r2SCAN+rVV10 predicts that LiAuF4 in I4/mcm has a lowest optical phonon frequency of -49 cm⁻¹ and a maximum phonon frequency ω_max at Γ (with NAC) of 625 cm⁻¹. Boltzmann equation in r2SCAN gives NbBO4 in I4_1/amd a relative coherence contribution to the lattice thermal conductivity at 300 K (BTE, r2SCAN) of 1 %, a mean κ_lat at T = 300 K obtained by solving the phonon Boltzmann equation with r2SCAN force constants of 38.28 W/mK, a ratio of maximum to minimum directional lattice thermal conductivity at 300 K from the Boltzmann transport equation with the r2SCAN functional of 1.33, a κ_lat along the lowest-conductivity axis (T = 300 K, BTE, r²SCAN) of 34.53 W/mK, a mean relative spectral width of the phonon modes at 300 K from Boltzmann transport theory at the r²SCAN level of 0.7 % and a lattice thermal conductivity κL at 300 K with 20 nm grains (r2SCAN) of 9.7 W/mK.